Simulation summary

crystal  space group  case  functional  remark  result  measured
Cd$_2$BiTaO$_6$  R$\bar{3}$  biaxial ε$_∥$ = -3%, (0001) plane  DFT (PBE)  doubtful  hole mass (harmonic mean over directions) 0.660 m_e; energy relative to the unstrained cell 23.16 meV/atom  -
ordered Cd$_{0.5}$Zn$_{0.5}$Te  R3m  -  revTPSS  -  hole mass (harmonic mean over directions) 0.185 m_e  -
24R-SiC  R3m  biaxial ε$_∥$ = +1.5%, (0001) plane  optB88-vdW  -  hole mass (harmonic mean over directions) 0.532 m_e  unstrained SiC (alpha, wurtzite, P63mc): hole mass = 1 m_e (300 K)
SnPtS$_4$  P3m1  -  DFT (LDA)  -  hole mass (harmonic mean over directions) 1.061 m_e  -
In$_2$Al$_2$S$_5$O  C2  +2% strain applied along the [100] axis  DFT (r2SCAN)  -  hole mass (harmonic mean over directions) 0.635 m_e; energy relative to the unstrained cell 2.180 meV/atom; uniaxial stress, positive in tension 1.906 GPa  -
ordered Mg$_3$P$_{1.5}$As$_{0.5}$  R$\bar{3}$m  -  DFT (PBEsol)  -  hole mass (harmonic mean over directions) 0.495 m_e  -
Ga$_4$TeSe$_2$S  P3m1  -  PBE+D3(BJ)  doubtful  hole mass (harmonic mean over directions) 0.382 m_e  -
8H-ZnS  P6$_3$mc  -  WC  -  hole mass (harmonic mean over directions) 0.385 m_e  ZnS (phase not stated): hole mass = 0.58 m_e
ordered Hf$_{0.25}$Zr$_{0.75}$O$_2$  Amm2  -  mBJ  doubtful  hole mass (harmonic mean over directions) 1.579 m_e  -
Hf$_2$ZrSn$_3$N$_8$  P1  -  DFT (PBEsol)  doubtful  hole mass (harmonic mean over directions) 2.949 m_e  -
Cd$_2$ZnSeTe$_2$  Imm2  biaxial ε$_∥$ = +2%, (100) plane  DFT (r2SCAN)  -  hole mass (harmonic mean over directions) 0.204 m_e; energy relative to the unstrained cell 5.743 meV/atom; mean in-plane stress, positive in tension 1.572 GPa  -
Hf$_2$ZrGeO$_8$  Amm2  -  DFT (PBEsol)  doubtful  hole mass (harmonic mean over directions) 1.696 m_e  -
ScLuAl$_2$O$_6$  P2$_1$/c  -  DFT (PBEsol)  -  hole mass (harmonic mean over directions) 1.200 m_e  -
In$_2$GaAlN$_4$  Cm  +0.75% strain applied along the [100] axis  DFT (PBEsol)  -  hole mass (harmonic mean over directions) 0.216 m_e; energy relative to the unstrained cell 0.531 meV/atom; uniaxial stress, positive in tension 1.997 GPa  -
Ga$_2$AlAs$_3$  P$\bar{4}$m2  -  DFT (PBEsol)  -  hole mass (harmonic mean over directions) 0.124 m_e  -
MgZn2O3  P3m1  -  RPBE  doubtful  hole mass (harmonic mean over directions) 0.654 m_e  -
GaAl$_2$B$_2$N$_5$  Cm  +1% strain applied along the [001] axis  DFT (LDA)  doubtful  hole mass (harmonic mean over directions) 0.812 m_e  -
alpha-Si3N4  P31c  +0.5% biaxial strain in the (0001) plane  GFN1-xTB (tight binding)  doubtful  hole mass (harmonic mean over directions) 2.507 m_e  -
SnO  -  atomically thin sheet, uniaxial strain of +1.2% parallel to the shortest primitive vector  DFT (PBE)  doubtful  hole mass (harmonic mean over directions) 4.693 m_e  -
Sn$_3$S$_4$Se$_2$  -  atomically thin sheet, in-plane uniaxial ε = -0.75%, ⊥ shortest lattice translation  PBE+D3  -  hole mass (harmonic mean over directions) 0.410 m_e  -
GeTe  P6$_3$/mmc  in the unit cell of SnTe  optB86b-vdW  doubtful  hole mass (harmonic mean over directions) 0.180 m_e  GeTe (R3m): hole mass = 0.3 m_e (2e+20 carriers per cm³, density-of-states)
In2O3  C2/m  -  rev-vdW-DF2  doubtful  hole mass (harmonic mean over directions) 3.517 m_e  -
In3GaSe3S  P3m1  +1% biaxial strain in the (0001) plane, other dimensions held  GLLB-SC  -  hole mass (harmonic mean over directions) 0.220 m_e  -
MgHf$_2$O$_5$  Cmcm  -  DFT (LDA)  doubtful  hole mass (harmonic mean over directions) 1.003 m_e  -
cubic CdF$_2$  -  ε = -4.5% along [110], all other strain components zero  DFT (PBEsol)  doubtful  hole mass (harmonic mean over directions) 2.758 m_e; energy relative to the unstrained cell 14.95 meV/atom  -
scheelite-type AgTcO$_4$  -  +2% strain applied along the [001] axis  DFT (PBEsol)  -  hole mass (harmonic mean over directions) 2.131 m_e  -
Zn$_2$HfSnO$_6$  R3  applied [0001]–[11$\bar{2}$0] shear of +4.5%  DFT (PBE)  -  hole mass (harmonic mean over directions) 2.068 m_e; energy relative to the unstrained cell 5.337 meV/atom; shear stress 3.186 GPa  -
TiSi$_2$O$_6$  C2  -  DFT (r2SCAN)  -  hole mass (harmonic mean over directions) 2.790 m_e  -
MnBiS$_3$  C2/m  -  DFT (LDA)  doubtful  hole mass (harmonic mean over directions) 0.855 m_e  -
Pb$_2$ZrTiO$_6$  Pmm2  biaxial ε$_∥$ = -0.75%, (100) plane  DFT (PBE)  doubtful  hole mass (harmonic mean over directions) 0.572 m_e  -
LiBS2  R3m  -  DFT (PBE)  -  hole mass (harmonic mean over directions) 0.794 m_e  -
Bi$_2$S$_3$  -  atomically thin sheet  LDA (VWN)  -  hole mass (harmonic mean over directions) 1.468 m_e  -